We ran r2SCAN on a dilute Bi solute in beta-MoB2 (remark: it replaces Mo) and found that its heat of solution at saturation is 6.79 eV and its change of volume is 12.1 Å³ per solute atom.

We ran r2SCAN on rhombohedral Sc7BCl12(10-10) surface (R3) (terminated by Cl over Cl, Cl (out of ScCl), Sc, Cl, Sc, Cl, ScCl and ScB, from the bulk band edges) and found that its electron affinity is 3.83 eV.

When the (0 0 1) surface plane of orthorhombic Y3Si (yttrium silicide) (Pnma) (terminated by 2 Y over Y) is calculated with r2SCAN, the surface energy is 1.25 J/m².

We ran r2SCAN on the (0 0 1) surface plane of monoclinic La2ZnIrO6 (lanthanum zinc iridium oxide) (P2_1/c) (terminated by 2 O over ZnIr, from the bulk band edges) and found that its electron affinity is 4.61 eV.